Within r2SCAN+rVV10, KAlTe2 (I4/mcm) is found to have an energy above the hull (EAH) of 0.0 meV/atom, a cohesive energy per atom of 3.37 eV per atom, a density of 4.21 g/cc and a formation energy E_f calculated with spin–orbit coupling (SOC) of -0.945 eV per atom.
Within r2SCAN, Ca3GeN (Pm-3m, cubic) is found to have a slope of ω(P) for the highest-energy phonon of 11.2 cm-1/GPa, a mode Grüneisen parameter γ(ω_max) of 1.94, a minimum of −∂ln ω_i/∂ln V over modes with ω_i ≥ 50 cm-1 of 0.4 and a bulk modulus of 61 GPa.